[DFT (PBEsol)] CaNbB4 [P6/mmm]: density of states within about 0.2 eV of the Fermi level = 0.312 states/eV per atom, shear modulus (Hill average) = 189.9 GPa, Young's modulus (Hill average) = 429.9 GPa, elastic constant C11 = 509.8 GPa, elastic constant C12 = 53.36 GPa, elastic constant C13 = 69.62 GPa
[HISS] ordered Sr0.25Ca0.75Ag2Al2 [I4mm]: calculated band gap = 0.0 eV
[DFT (PBEsol)] Zr3Ti4N7 [R-3m]: energy of formation = -1.9 eV/atom
[TM] Pt2PdTe6 [P-31m], (11-20) surface, 10.5 Å thick (remark: doubtful: it includes the strain energy of another functional's geometry): surface energy = 0.8 J/m2
[hybrid DFT (HSE06)] InGaWO6 [P-421m], neutral O vacancy (next to 2 In and 1 W), 36-atom cell: calculated widest gap near the Fermi level = 1.940 eV, calculated gap between filled and empty levels = 1.940 eV
[r2SCAN+D3(BJ)] BaPbI [R-3m]: lattice constant a = 4.958 Å, lattice constant c = 36.99 Å, density = 5.964 g/cm³, mean distance to the nearest neighbour = 3.317 Å, mean spacing of the layers = 12.33 Å
[BEEF-vdW] Hf3Te2 [I4/mmm]: density of states within about 0.4 eV of the Fermi level = 0.638 states/eV per atom
[DFT (r2SCAN)] rock-salt ScSe [Fm-3m], palladium atom occupying a scandium lattice site, site fraction 1/16: density of states within about 0.4 eV of the Fermi level = 0.582 states/eV per atom
[DFT (r2SCAN)] AcLa2O4Br [P4/mmm]: volume = 21 Å³/atom
[DFT (PBEsol)] perovskite KTaO3: lattice constant a = 3.985 Å; vs lab value: a = 3.989 Å (single crystal)
[DFT (LDA)] ordered Ca3Si0.5Ge0.5O [Fm-3m]: volume = 19 Å³/atom
[PET-OMAD-S (machine-learned potential)] Sr5Ge3 [I4/mcm], Ga substituting for Ge (8-fold site), 1 in 12: substitution energy = 0.8 eV
[r2SCAN+D4] Ag3Cu2 [R-3m], (11-20) surface, 11.1 Å film: density of states within about 0.2 eV of the Fermi level = 0.323 states/eV per atom
[DFT (LDA)] Ti3AlC [R-3m], cadmium atom occupying a titanium lattice site, site fraction 1/21: density of states within about 0.4 eV of the Fermi level = 0.692 states/eV per atom
[DFT (r2SCAN)] ordered Ga0.75Al0.25Sb [Amm2]: calculated widest gap near the Fermi level = 0.585 eV, calculated gap between filled and empty levels = 0.585 eV
[r2SCAN+SOC] LiYF4 [I41/a], (001) surface, 5.3 Å film: calculated band gap = 7.8 eV; vs lab value: bulk LiYF4 (I41/a): optical gap 10.7 eV (single crystal, reflection spectra)